Calculated properties

The (01-15) facet of PuNi3-type Ni3Pr was studied in r2SCAN, where its work function equals 3.02 eV.
Within r2SCAN, SrIrGa3 [I4mm] is found to have a volume of 20.3 Å³ per atom.
Within r2SCAN, the (110) facet of half-Heusler BiCoHf is found to have an adsorption energy of H by r2SCAN of -1.46 eV, an adsorption energy of OH by r2SCAN of -2.261 eV and an adsorption energy of H less that of OH by r2SCAN of 0.80 eV.
F7SmSn [P2_1/c] was studied in r2SCAN (remark: 4f moments left out), where its net magnetic moment equals 0.00 μB per atom.
Within HSE06+D3, Cl3HgTl [Pnma] is found to have a formation energy of -0.96 eV per atom.
The (001) facet of Au2Ba3Cu [Pnma] was studied in r²SCAN+rVV10, where its surface energy equals 0.57 J/m².
Within r²SCAN+rVV10, a neutral cadmium vacancy in Cd7MgTe8 [F-43m] (Cd-rich) is found to have a formation energy of 2.86 eV.
Al2AuBaGe [I4mm] was studied in r2SCAN, where its volume equals 22.5 Å³ per atom.